The (110) surface of antifluorite Li2Te in Fm-3m (11.5 Å film) was studied in HSE06@PBE, where its theoretical direct gap E_g,dir equals 3.414 eV. Within PBE+D3(BJ), a neutral tellurium vacancy (V_Te) in PtSeTe in No. 156 (27-atom supercell, referenced to the pure elements) is found to have a ΔE_f of 2.5 eV.